Calculated properties

[r2SCAN+rVV10] Al(OH)2Br·2H2O in C2/c: average Bader volume of Al = 3.1 Å³, average Bader volume of O = 16.5 Å³, average Bader volume of H = 2.3 Å³, average Bader volume of Br = 42.8 Å³